First-principles data

CaAgBi (P63mc, no. 186), (10-10) face, 16.7 Å slab | DFT (r2SCAN) | average distance from each atom to its closest neighbor: 2.945 Å | geometric slab thickness excluding atomic radii: 15.58 Å | smallest interatomic separation: 2.802 Å
Ti6C3N2 (C2/m), (110) surface, 4.3 Å film | DFT (r2SCAN) | average distance from each atom to its closest neighbor: 1.995 Å | geometric slab thickness excluding atomic radii: 3.306 Å | smallest interatomic separation: 1.954 Å